Calculated properties

Formula  Space group  System  Theory  Remark  ω_max(Γ) [cm-1]
In2B3N4P  Imm2, No. 44  -  PET-OMat-S+D3(BJ) (machine-learned potential)  without LO-TO splitting  909
BiGaO3  P6_3/mmc, No. 194  -  vdW-DF2  without LO-TO splitting  616
hcp lanthanum  -  (0001) biaxial strain, ε = +0.8%  PET-OMat-S (machine-learned potential)  without LO-TO splitting  41
Ga3AlAs4  Pmm2  +2% biaxial strain in the (100) plane, other dimensions held  PBEsol  without LO-TO splitting  346